Simulation summary

interstitial H defect in the near-interface region of a SiO2/4H-SiC(11-20) stack, 0.1 Å into the amorphous SiO2 from interface 1, bonded to 1 C at charge +1, bonded to 2 Si at charge -1, Fermi level at the VBM of 4H-SiC, against H2 molecules
functional: HSE06
remark: one site in one model; its depth differs with its charge; not checked against measurements
formation energy (charge -1): 4.02 eV

SiH2I on Ni/Si-terminated NiSi(111) + 1.9 dmap/nm² precoverage, 1.54 nm² cell, dmap: 1-dimethylamino-2-propoxide
functional: rev-vdW-DF2
remark: this method missed its lab check on clean surfaces; the layer has a lower arrangement that the search missed
formation energy (against SiH4(g), HI(g) and H2(g)): -1.84 eV